{"formula": "NaZnHf2F11", "sg": "C2/m, monoclinic", "xc": "r²SCAN", "r2SCAN E_g w/o SOC [eV]": 7.16}
{"formula": "CuGa6Sb7Te8Cl24", "sg": "P-1, triclinic", "xc": "r²SCAN", "r2SCAN E_g w/o SOC [eV]": 1.28}